Pt3SSe3Te2 (Cm, #8), neutral vacancy on the platinum sublattice (next to 5 Se and 1 Te), 27-site supercell, all Δμ = 0 relative to the elemental phases; HSE06+D3(BJ) (remark: doubtful: it includes the strain energy of another functional's geometry); defect formation energy: 2.8 eV
Ag3InZn3 (P63/m, #176), neutral zinc antisite on the silver site, 28-site supercell, all Δμ = 0 relative to the elemental phases; r2SCAN+D3(BJ)+SOC (remark: doubtful: it includes the strain energy of another functional's geometry); defect formation energy: 0.3 eV
HfSn3O8 (P2), neutral H interstitial, 24-atom cell, from the pure elements; LDA (remark: doubtful: it includes the strain energy of another functional's geometry); defect formation energy: 0.4 eV
Ca2CoNi3P4 (P-4m2, #115), neutral calcium antisite on the cobalt site, 40-site supercell, all Δμ = 0 relative to the elemental phases; r2SCAN; defect formation energy: 1.3 eV
HfN6NbTi4 (P3m1, #156), neutral hafnium antisite on the titanium site (site 1 of 4), 48-site supercell, all Δμ = 0 relative to the elemental phases; r2SCAN+SOC (remark: doubtful: it includes the strain energy of another functional's geometry); defect formation energy: 0.3 eV
Ga2Te3 (Cm, #8), neutral vacancy on the tellurium sublattice (2-fold site), 35-site supercell, μ_Te at the Te-rich limit; PBEsol; defect formation energy: 0.9 eV
ordered Si0.5Ge1.5N2O (P1, #1), neutral vacancy on the nitrogen sublattice (site 4 of 4), 30-site supercell, all Δμ = 0 relative to the elemental phases; SevenNet-0+D3(BJ) (machine-learned potential); defect formation energy: 3.0 eV
Bi2O6Zn (P-31m, #162), neutral bismuth self-interstitial, 27-site supercell, all Δμ = 0 relative to the elemental phases; PBEsol (remark: doubtful: the cells may differ in a second way, such as a distortion that only some of them made, so their differences needn't come from the stated change); defect formation energy: -3.4 eV
YVN2 (P63/mmc), neutral Y vacancy, 32-atom cell, from the pure elements; SevenNet-0 (machine-learned potential); defect formation energy: 2.3 eV
CdHg2Zn3Te6 (Cm), neutral Hg vacancy (site 2 of 2), 36-atom cell, from the pure elements; r2SCAN+D3(BJ)-ATM+SOC (remark: doubtful: it includes the strain energy of another functional's geometry); defect formation energy: 1.8 eV
Hf5N6Y (C2/m, #12), neutral vacancy on the nitrogen sublattice (site 1 of 2), 36-site supercell, all Δμ = 0 relative to the elemental phases; PET-OMat-S (machine-learned potential); defect formation energy: 3.5 eV
CuGeIrS4 (Imma, #74), neutral vacancy on the germanium sublattice, 28-site supercell, all Δμ = 0 relative to the elemental phases; SOGGA11; defect formation energy: 3.9 eV